Calculated properties

Al₂Ga₃InP₆ (Pm), ε_[010] = +0.5%, uniaxial | SevenNet-l3i5 (machine-learned potential) | V/N 21.7 Å³ per atom
BiPb₁₁ (Pmm2), ε_[001] = -0.8%, uniaxial | PET-MAD-S 1.6 (machine-learned potential) | V/N 31.4 Å³ per atom
Au₂Sc (P6/mmm), pressurized to 3 GPa | SevenNet-0 (machine-learned potential) | V/N 18.9 Å³ per atom
C₆HfSi₅ (P3m1) | PBE | computed smallest direct gap 1.239 eV
SnFeGe (Ima2), spins alternating (001) planes | LDA | computed band gap Eg 0.00 eV
AlAsINa (Fmmm), ε_biax = +1% in the (010) plane | HSE06@PBE | computed band gap Eg 1.77 eV
rocksalt GaN (Fm3̄m) | PBE | total energy per atom referenced to the wurtzite (B4) structure 477.3 meV/atom
ScInN2 (C2/m), -1.5% biaxial strain in the (001) plane | PBEsol | lattice parameter along the a axis 10.53 angstrom | lattice parameter b 3.184 angstrom | unit cell dimension c 5.628 angstrom | calculated density 6.685 g/cm3 | ⟨dNN⟩ 2.227 angstrom | shortest bond length from Sc to its first coordination sphere 2.196 angstrom
Ir₃Ni₂RuSi₃ (P3m1), ε_[0001] = -2%, uniaxial | LDA | electronic DOS in a window of about ±0.2 eV centered on the Fermi energy 0.692 states/eV per atom
WSeS (P-3m1), +2.4% uniaxial strain along [1-100], other dimensions held | GFN1-xTB (tight binding) | direction-averaged hole mass mh (harmonic mean) 0.898 m₀ | strain energy 5.906 meV/atom | uniaxial normal stress (compression negative) 4.283 GPa
AlB₂N₃ (Fmm2) | LDA (remark: doubtful: it includes the strain energy of another functional's geometry) | enthalpy of formation -1.20 eV atom⁻¹
AsGa₆P₅ (Cm) | r2SCAN | enthalpy of formation -0.51 eV atom⁻¹